First-principles data

At the DFT (r2SCAN) level, CaFeN3 (Pmma) shows an average net Bader charge per Ca atom of 1.51 e, an average net Bader charge per Fe atom of 0.91 e and an average net Bader charge per N atom of -0.80 e. According to DFT (r2SCAN), cubic YBi₁₂O₂₀ (No. 197) has an average net Bader charge per Y atom of 2.17 e, an average net Bader charge per Bi atom of 1.89 e and an average net Bader charge per O atom of -1.24 e. At the DFT (r2SCAN) level, Ho3Co2Ge4 (C2/m) shows an average net Bader charge per Ho atom of 1.53 e, an average net Bader charge per Co atom of -0.37 e and an average net Bader charge per Ge atom of -0.96 e. According to DFT (r2SCAN), tetragonal Nb₄N₅ (No. 87) has an average net Bader charge per Nb atom of 2.07 e and an average net Bader charge per N atom of -1.66 e.